First-principles data

At the r2SCAN on HSE06 geometries level, Ti at an interstitial site in GaN (gallium nitride) (charge +2, spin 1, about C3v symmetry, nucleus: Ga with 4 N at 1.93 to 2.00 Å, 3.94 Å from the atom with the most spin, mean of 3 alike) shows a CQ(⁶⁹Ga) of 15.1 MHz and an integrated spin magnetization in the atom's Voronoi volume of 0.001 electrons.
According to DD-PBE0 on HSE06 geometries, a Pt substitutional on Ga in InGaZnO4 (IGZO) (P2/m) (Ga and Zn ordered in rows, charge 0, spin 1/2, about Cs symmetry, nucleus: Ga with 5 O at 1.88 to 2.14 Å, 5.46 Å from the atom with the most spin) has a CQ(⁶⁹Ga) of 7.12 MHz and an integrated spin magnetization in the atom's Voronoi volume of 0.001 electrons.
According to HSE06 hybrid DFT, a N substitutional on O next to a N substitutional on O in β-gallium oxide (charge +1, spin 1/2, on the O site with 3 Ga at a mean 1.87 Å and the O site with 3 Ga at a mean 1.87 Å, about C2h symmetry, nucleus: Ga with 6 O at 1.91 to 2.12 Å, 4.35 Å from the atom with the most spin, mean of 4 alike) (remark: this charge is never the stable one) has a CQ(⁶⁹Ga) of 14.5 MHz, an asymmetry parameter of the electric-field-gradient (EFG) tensor of 0.48 and an integrated spin magnetization in the atom's Voronoi volume of 0.000 electrons.